Calculated properties

compound & space group & system & functional & remark & lattice thermal conductivity at 300 K with defect scattering from the mass difference only [W/mK] & lattice thermal conductivity κ_L at 300 K including only the force-constant perturbation of the defect [W/mK] \\
\hline
3C-SiC & F-43m & Pb on C's site, neutral, 1e20 defects/cm³ & r2SCAN + T-matrix and Boltzmann transport & this method missed its lab check & 162 & 298 \\